Calculated properties

formula, symmetry, method, result
famatinite AlGa3As4, -, r2SCAN, volumetric mass density 4.88 g/cm³; energy above the convex hull of competing phases 3 meV per atom; E_coh per atom 3.44 eV/atom
LiTb16P15, Im-3m, r2SCAN, volumetric mass density 6.73 g/cm³; energy above the convex hull of competing phases 31 meV per atom; total DOS at the Fermi energy 0.20 per eV per atom
Na2Pt2Ge, P-3m1, optB86b-vdW, volumetric mass density 8.50 g/cm³; energy above the convex hull of competing phases 154 meV per atom; total DOS at the Fermi energy 0.34 per eV per atom
tetragonal ThK4O4, P-421c, r²SCAN+rVV10, volumetric mass density 4.13 g/cm³; energy above the convex hull of competing phases 124 meV per atom; E_coh per atom 4.55 eV/atom
orthorhombic LaNa2Ge4, Immm, r2SCAN, volumetric mass density 4.68 g/cm³; energy above the convex hull of competing phases 22 meV per atom; E_coh per atom 3.51 eV/atom; total DOS at the Fermi energy 0.36 per eV per atom
tetragonal Bi2TlO6, P42/mnm, r2SCAN, volumetric mass density 9.11 g/cm³; energy above the convex hull of competing phases 37 meV per atom; E_coh per atom 3.55 eV/atom; total DOS at the Fermi energy 0.15 per eV per atom
monoclinic Sc15MnMg8O32, C2/m, PBE0, volumetric mass density 3.60 g/cm³; energy above the convex hull of competing phases 41 meV per atom
orthorhombic ZnZr3C, Cmcm, r2SCAN, volumetric mass density 6.57 g/cm³; energy above the convex hull of competing phases -21 meV per atom; E_coh per atom 5.83 eV/atom; total DOS at the Fermi energy 0.62 per eV per atom
Mn2Os7, P-3m1, r2SCAN, volumetric mass density 19.22 g/cm³; energy above the convex hull of competing phases 305 meV per atom; E_coh per atom 6.78 eV/atom; total DOS at the Fermi energy 0.64 per eV per atom
monoclinic AlCo4Fe, C2/m, r2SCAN, volumetric mass density 7.72 g/cm³; energy above the convex hull of competing phases 58 meV per atom; E_coh per atom 4.73 eV/atom; total DOS at the Fermi energy 0.73 per eV per atom
Fe2Co3Si, Cmmm, r2SCAN, volumetric mass density 7.86 g/cm³; energy above the convex hull of competing phases 43 meV per atom; E_coh per atom 4.99 eV/atom; total DOS at the Fermi energy 0.28 per eV per atom
monoclinic NbGa4O8, C2/m, r2SCAN, volumetric mass density 5.56 g/cm³; energy above the convex hull of competing phases 32 meV per atom; E_coh per atom 5.34 eV/atom